| compound | space group | case | theory | remark | result | experimental value |
|---|---|---|---|---|---|---|
| rock salt ClRb | No. 225 | - | r²SCAN | - | calculated lowest direct bandgap 5.552 eV | band gap = 8.35 eV (NaCl structure) |
| Ag2GaInSe4 | No. 82 | neutral vacant gallium site (Va_Ga), 32-atom supercell, elemental reference states | PBE+D3 | doubtful: it includes the strain energy of another functional's geometry | E_form 3.02 eV | - |
| Ge3Si2Sn | No. 119 | carbon-on-germanium substitution (C_Ge) (next to 2 Si and 2 Sn), +1% biaxial strain in the (001) plane, 1/15 doping | GGA-PBEsol | - | unit cell dimension a 4.085 angstrom; c lattice constant 16.63 angstrom; average bond length at the dopant site (4 nearest neighbors) 2.126 angstrom; atomic volume change ΔΩ/Ω0 -2.796 % | - |
| Al5Ga2InN8 | No. 111 | mercury-on-aluminum substitution (Hg_Al) (site 2 of 2), 1 out of 10 | GGA-PBE | - | calculated largest energy gap near the Fermi level 1.561 eV; calculated occupied-unoccupied gap 0.000 eV | - |
| CCs2GeS | No. 187 | antimony-on-germanium substitution (Sb_Ge), 1 out of 7 | GGA-PBEsol | - | unit cell dimension a 3.636 angstrom; c lattice constant 11.88 angstrom; average bond length at the dopant site (3 nearest neighbors) 2.452 angstrom; atomic volume change ΔΩ/Ω0 2.953 % | - |
| LaP2Ru2 | No. 139 | neutral vacant phosphorus site (Va_P), 25-atom supercell, elemental reference states | GGA-PBE | - | E_form 3.81 eV | - |
| (010) CoNiSi2 surface | No. 31 | slab thickness = 15.5 Å | r²SCAN | doubtful: it includes the strain energy of another functional's geometry | surface energy per unit area 2.85 J/m^2 | - |
| (100) AlIn6 surface | No. 12 | slab thickness = 5.8 Å | r²SCAN | - | WF 4.05 eV | - |
| Mo3S2Se6W | No. 8 | bismuth-on-molybdenum substitution (Bi_Mo) (site 1 of 3), 1 out of 6 | GGA-PBE | doubtful: the moment doesn't fit the electron count, so bands are partly filled on this k-mesh | total magnetic moment per cell 0.808 μ_B; largest single-site spin moment (m_max) 0.191 μ_B | - |
| MgN2Sn | No. 187 | carbon-on-nitrogen substitution (C_N) (next to 3 Mg and 2 Sn), 1 out of 16 | GGA-PBEsol | - | ΔE_sub 4.07 eV | - |
| ordered Sn0.5Ge0.5Se | No. 123 | - | r2SCAN+rVV10 | - | mean atomic volume 24.4 Å^3/atom | - |
| PTe2Ti2 | No. 166 | 2D form, 3L | r2SCAN+D3(BJ) | - | density of electronic states g(E) within roughly 0.2 eV on either side of the Fermi level 0.397 states/eV per atom | - |
| Be2O5Zn3 | No. 44 | - | GGA-PBEsol | - | unit cell dimension a 2.960 angstrom; lattice constant b 15.48 angstrom; c lattice constant 4.170 angstrom; density 5.112 g/cc; ⟨dNN⟩ 1.761 angstrom; mean nearest-neighbour (NN) distance of zinc for a coordination number of 4 1.956 angstrom | - |
| AlO3Sc | No. 161 | - | r²SCAN | - | calculated E_gap 5.30 eV | - |
| NiAs-type NiBi | P63/mmc | (10-10) surface, 7.2 Å film | GGA-PBE | - | density of electronic states g(E) within roughly 0.2 eV on either side of the Fermi level 0.979 states/eV per atom | - |
| (001) N3TiZr2 surface | No. 71 | slab thickness = 18.9 Å | LDA | - | calculated E_gap 0.00 eV | - |